When Ni-site Cu in amorphous Ni50Zr50 (unweighted average over sites) is calculated with PBEsol on r2SCAN geometries (remark: the same calculation in r2SCAN missed its lab check; a learned potential made the glass; only 1 site gave a value; sites were chosen for an easy hop of the host's atom), the activation energy of the vacancy hop relative to Ni's own (barrier difference less binding) is -0.02 eV.
We ran r2SCAN+rVV10 on NH2 adsorbed on the hydroxylated monoclinic ZrO2 (-111) surface (4.5 bridging OH/nm²) (adsorbed without dissociation, 0.75/nm²) and found that its deformation energy of the surface is 0.17 eV, its deformation energy of the adsorbate is 0.01 eV, its interaction energy of the deformed adsorbate and surface is -1.25 eV, its nonlocal dispersion term of the adsorption energy is -0.15 eV, its zero-point energy change on adsorption is 0.14 eV and its highest harmonic wavenumber of the adsorbate is 3510 cm-1.